Calculated properties

r2SCAN+rVV10 and r2SCAN predicts that rhombohedral As2Se2S (space group R3m) has an average electronic contribution to the dielectric constant of 24.58. DFT (r2SCAN) predicts that cubic TiRuIrAl (space group F-43m) has an average electronic contribution to the dielectric constant of 31.07.